DFT results

Formula	Space group	System	Functional	Remark	Result
VSnPt2Se8 (vanadium tin platinum selenide)	#12	freestanding sheet, 2-layer	rVV10	-	conduction band minimum below the vacuum level 5.10 eV
BaPbCl4 (barium lead chloride)	#123	-	PET-OMat-S (machine-learned potential)	without LO-TO splitting	maximum zone-center phonon frequency (no LO-TO splitting) 192 cm-1
Ti4Co7Ge6	Im-3m	V substituting for Ge, 1 in 12	DFT-r2SCAN	-	lattice constant a 7.584 Å; mean dopant-site bond length (CN = 5) 2.477 Å; change in cell volume per atom -0.249 %
GaAl4PAs4	#44	(100) facet, t_film = 6.0 Å	DFT-r2SCAN	-	surface energy σ 0.92 J/m^2